{"compound": "hexagonal FeHf2N", "space_group": "P63/mmc", "method": "HSE", "N(E) within ~0.2 eV of EF [states/eV per atom]": 0.352, "DOS spin polarization near EF [%]": 39.35, "largest local magnetic moment (spin contribution) [μ_B]": 2.621}
{"compound": "cubic Ru7Ti", "space_group": "Fm-3m", "system": "at the lattice parameters of TiCo7", "method": "r²SCAN", "average nearest-neighbour interatomic distance [Å]": 2.521, "⟨d⟩ from the Ru site to its 12 NNs [Å]": 2.521}
{"compound": "tetragonal NiFeRh2Zr8", "space_group": "P4212", "method": "GGA-PBEsol", "N(E) within ~0.4 eV of EF [states/eV per atom]": 1.231}
{"compound": "Rb2PbSe2O8", "space_group": "R-3m", "method": "r²SCAN", "elastic constant C13 [GPa]": 26.36, "elastic constant C33 [GPa]": 76.79, "elastic constant C44 [GPa]": 21.11, "ν_VRH": 0.298, "longitudinal sound speed in the polycrystalline material [km/s]": 3.688, "S-wave velocity of the polycrystalline material [km/s]": 1.979}
{"compound": "cubic PbCo2Fe", "space_group": "Fm-3m", "system": "at the lattice parameters of FeCo2Ga", "method": "HSE", "net spin moment [μ_B/atom]": 1.50}
{"compound": "orthorhombic AuAgBa4O6", "space_group": "Cmcm", "system": "under 20 GPa pressure", "method": "HSE", "calculated bandgap energy [eV]": 2.70}
{"compound": "orthorhombic RhAuGeS4", "space_group": "Imma", "system": "-2.25% (100) biaxial strain, out-of-plane dimension fixed", "method": "HSE", "calculated bandgap energy [eV]": 1.42}
{"compound": "monoclinic Ti3PbO7", "space_group": "P21/m", "system": "uniaxial strain ∥ [100]: -1%", "method": "GGA-PBEsol", "calculated bandgap energy [eV]": 1.99}
{"compound": "monoclinic Sn4Mg3GeO8", "space_group": "Pm", "system": "under 6 GPa pressure", "method": "rev-vdW-DF2", "volumetric mass density [g/cc]": 5.441, "average nearest-neighbour interatomic distance [Å]": 2.024, "shortest Mg–neighbor distance in the first coordination shell [Å]": 1.939, "maximum distance from Mg to its first-shell neighbors [Å]": 2.262, "relative volume variation [%]": -11.93}
{"compound": "tetragonal Co3Ru3MoTa", "space_group": "P-4m2", "method": "SevenNet-0 (machine-learned potential)", "elastic constant C44 [GPa]": 41.04, "ν_VRH": 0.428, "longitudinal sound speed in the polycrystalline material [km/s]": 4.721, "S-wave velocity of the polycrystalline material [km/s]": 1.677, "Debye temperature from elastic constants [K]": 238.7}
{"compound": "η2-CuAl", "system": "biaxially strained by +1.5% in the (001) plane", "method": "TPSS", "calculated bandgap energy [eV]": 0.00, "measured": "unstrained CuAl (C2/m): band gap = 0 eV (metallic, no gap)"}
{"compound": "rhombohedral Zr4N3", "space_group": "R3m", "system": "biaxially strained by -1.6% in the (0001) plane", "method": "r²SCAN", "calculated bandgap energy [eV]": 0.00}
{"compound": "Co5Te8", "space_group": "C2/m", "method": "r²SCAN", "N(E) within ~0.4 eV of EF [states/eV per atom]": 0.405, "DOS spin polarization near EF [%]": -4.25, "largest local magnetic moment (spin contribution) [μ_B]": 1.479}
{"compound": "triclinic C46H54Si2", "space_group": "P-1", "system": "under 2 GPa pressure", "method": "rVV10", "remark": "doubtful", "conduction-band effective mass [mₑ]": 2.70}
{"compound": "orthorhombic GeSi5", "space_group": "Fmm2", "system": "at the lattice parameters of SnSi5", "method": "HSE", "calculated direct band gap [eV]": 0.849}
{"compound": "rhombohedral CuCsF6", "space_group": "R-3", "method": "GGA-PBEsol", "E_f [eV per atom]": -1.41}